{"formula": "polar orthorhombic (Pca21) ZrO2 with Ce on 12.5% of the cation sites", "case": "(001) film at +2% biaxial strain, one quasi-random Zr28Ce4O64 cell, uniform polarization reversal with the polar and spacer layers swapping roles", "xc": "r2SCAN+rVV10", "remark": "not checked against measurements", "reaction energy of polarization switching, E_final − E_initial, without dopant rearrangement [meV per formula unit]": 4.0, "spontaneous polarisation along c, taken as half the switched charge [μC/cm²]": 40.1}
{"formula": "CdTe", "case": "interstitial boron atom (B_{i})", "xc": "DD-RSH-CAM", "nearest-neighbour B–Te distance, charge state +3 [Å]": 2.18, "nearest-neighbour B–Cd distance, charge state +1 [Å]": 2.15, "nearest-neighbour B–Te distance, charge state -1 [Å]": 2.14}
{"formula": "orthorhombic TiSi2", "sg": "Fddd", "case": "vanadium substitutional on silicon, chemical-potential range limited by precipitation of the pure elements or by vacancies forming spontaneously, without other compounds as competing phases", "xc": "RPBE on r2SCAN geometries", "remark": "not checked against measurements", "V impurity formation energy in the Ti-rich limit, referenced to bulk V [eV]": 0.39, "V impurity formation energy in the Si-rich limit, referenced to bulk V [eV]": 1.16}
{"formula": "In-Ga-Zn oxide (amorphous, 10:1:1 metal atomic ratio)", "case": "Zn atom (bonded to 5 O; to 4 O without the defect; 3.19 Å from the defect) at an O vacancy with one H 2.5 Å away (charge -1; as H on metal; the missing O was bonded to 3 In and 1 Ga; the metals nearest to the vacant site are Ga at 1.6 Å, In at 2.1 Å, In at 2.2 Å, In at 2.4 Å and In at 3.6 Å)", "xc": "LAK on r2SCAN geometries", "remark": "such values missed their lab check; a learned potential made the glass; the structure isn't a minimum in HSE06; metals trap two of the electrons, and in HSE06 such forms are almost never as stable as charge +1", "nuclear quadrupole coupling constant C_Q of ⁶⁷Zn [MHz]": 25.4}
{"formula": "HO2⁻ cleavage of the Si–N bond in Si(NHSiH3)F2–NHSiH3 (Si3N4 cluster model) in aqueous solution, without O–O bond scission", "case": "3 additional explicit water molecules, 1 M etchant, associative mechanism", "xc": "r2SCAN-D4/SMD//B3LYP-D4", "remark": "this method missed its lab check; the change with temperature is unreliable; ωB97M-V's Si-N barriers are far below those from measured etch rates", "common logarithm of the transition-state theory (TST) rate per bond per second in 1 molar etchant at 80 °C": 6.6}
{"formula": "AlN", "case": "technetium substitutional on aluminum (Tc_{Al}), μ_tot(q = 0) = 4 μB, μ_tot(q = -1) = 5 μB, q = 0 in a metastable atomic configuration", "xc": "DD-r2SCAN", "remark": "such values missed their lab check", "reorganisation energy λ for q = 0, starting at the q = -1 equilibrium geometry [eV]": 0.93, "S (q = 0, from the q = -1 geometry)": 20, "1D effective phonon energy ħΩ, charge 0, 0/-1 CCD [meV]": 40, "reorganisation energy λ for q = -1, starting at the q = 0 equilibrium geometry [eV]": 0.96, "S (q = -1, from the q = 0 geometry)": 21, "1D effective phonon energy ħΩ, charge -1, 0/-1 CCD [meV]": 39}
{"formula": "RuCl(CO)2(ads) → Ru(CO)2(ads) + Cl(ads) on RuAl(110) with mixed Al/Ru termination", "xc": "harmonic transition-state theory on r2SCAN+rVV10//rev-vdW-DF2", "remark": "the same calculation in rev-vdW-DF2 missed its lab check on barriers; the slab's lower magnetic state isn't used", "log10 of the forward rate coefficient in s⁻¹ at 200 °C": 7.6, "log10 of the forward rate coefficient in s⁻¹ at 300 °C": 8.5, "log10 of the forward rate coefficient in s⁻¹ at 400 °C": 9.0, "log10 of the reverse reaction rate per site in s⁻¹ at unit coverages and 300 °C": 8.7}
{"formula": "bare (101) surface of anatase TiO2", "case": "O atom (bonded to O and 2 Ti of the surface) of adsorbed atomic O, adsorbed at an areal density of 0.86/nm²", "xc": "HSE06 ΔSCF on r2SCAN+rVV10 geometries", "O 1s core-level binding energy (CLBE, from the surface's pre-adsorption vacuum level, aligned to one measured peak) [eV]": 538.15, "O 1s relative binding energy (substrate line set to zero) [eV]": 2.50}